{"formula": "HgCdO2(11-1) slab", "sg": "C2/m, monoclinic", "xc": "r2SCAN meta-GGA", "valence band maximum below the vacuum level [eV]": 5.3}
{"formula": "CsHoZnTe3", "sg": "Cmcm, orthorhombic", "xc": "r2SCAN meta-GGA", "shear modulus of elasticity [GPa]": 13, "Young's modulus (Y) [GPa]": 32}